First-principles data

Calculations on a neutral gold-site vacancy (V_Au) (12-fold site) in tetragonal Au5AgGa (P4/mmm, tetragonal) (28-site supercell) with r2SCAN yield a mean radial displacement of the defect's first coordination shell (positive outward) of -0.046 angstrom and a maximum host-atom displacement of 0.096 angstrom.